DFT results

## a-Si₃N₄ with F and NH (rearranged) in which 3.4 N per nm² have each become 3 F, 1.16 nm² cell
r2SCAN+rVV10 results
remark: a rebuilt layer, which a real surface needn't reach; one patch of a glass that a learned potential made
conduction band minimum of the slab's upper half relative to vacuum: -2.02 eV